Simulation summary

compound	space group	system	theory	result
V7Cr	I4/mmm	(100) surface, 4.2 Å film	r2SCAN	mean distance to the nearest neighbour 2.362 Å; distance between the film's outermost nuclei 2.208 Å; shortest distance between two atoms 2.262 Å
ScAlO3	-	slab model of the (010) surface, roughly 8 angstroms thick, using the ordered phase's crystallographic axes, outermost scandium atoms replaced by indium	PBEsol	mean distance to the nearest neighbour 1.828 Å; height between the outermost atoms 6.718 Å; distance from a replaced site to the nearest atom of the rest of the film 2.062 Å
MgMn2Rh3(101)	No. 123	11.4 Å thick layer	r2SCAN	mean distance to the nearest neighbour 2.575 Å; distance between the film's outermost nuclei 10.38 Å; shortest distance between two atoms 2.462 Å
TiRuRhIn(110)	No. 216	8.8 Å thick layer	r2SCAN	mean distance to the nearest neighbour 2.564 Å; distance between the film's outermost nuclei 7.400 Å; shortest distance between two atoms 2.488 Å
ZrSeTe	C2/m	sheet, 2 layers	r2SCAN+D3(BJ)	mean distance to the nearest neighbour 2.754 Å; height between the outermost atoms 10.18 Å; mean spacing of the layers 6.554 Å
Ho2CF2	-	(11-20) film, about 7 Å thick, with Er for the outermost Ho	PBEsol	mean distance to the nearest neighbour 2.246 Å; height between the outermost atoms 5.528 Å; distance from a replaced site to the nearest atom of the rest of the film 2.178 Å
Nb3WMo6(100)	No. 11	15.0 Å thick layer	r2SCAN	mean distance to the nearest neighbour 2.669 Å; distance between the film's outermost nuclei 14.00 Å; shortest distance between two atoms 2.430 Å
Sc4HfCu5(110)	No. 123	9.0 Å thick layer	r2SCAN	mean distance to the nearest neighbour 2.636 Å; distance between the film's outermost nuclei 7.045 Å; shortest distance between two atoms 2.603 Å
Sc6Al2O(111)	No. 225	5.1 Å thick layer	r2SCAN	mean distance to the nearest neighbour 2.389 Å; distance between the film's outermost nuclei 2.665 Å; shortest distance between two atoms 2.208 Å
La2Cu2O5(100)	No. 12	12.2 Å thick layer	r2SCAN	mean distance to the nearest neighbour 2.016 Å; distance between the film's outermost nuclei 10.44 Å; shortest distance between two atoms 1.873 Å
TaB2(100)	No. 141	9.5 Å thick layer	r2SCAN	mean distance to the nearest neighbour 1.974 Å; distance between the film's outermost nuclei 8.058 Å; shortest distance between two atoms 1.758 Å
LaCuIn2(110)	No. 63	8.3 Å thick layer	r2SCAN	mean distance to the nearest neighbour 2.780 Å; distance between the film's outermost nuclei 6.832 Å; shortest distance between two atoms 2.642 Å